At the r2SCAN+SOC level, the (110) surface of V9Ir (C2/m) (7.9 Å film) shows a surface energy γ of 3.05 J/m².

At the vdW-DF2 level, the (10-10) surface of Ca3AuIn3Ge2 (P-62m) (12.7 Å thin film) shows a WF of 3.53 eV.